With DFT (r2SCAN), we obtain for O-doped Σ5 (210)[001] symmetric tilt grain boundary of bcc W (one solute per 0.90 nm² of boundary area) (remark: this method missed its lab check) a minimum segregation energy over all sites, relative to an interstitial site in bulk W (negative if bound) of -3.41 eV.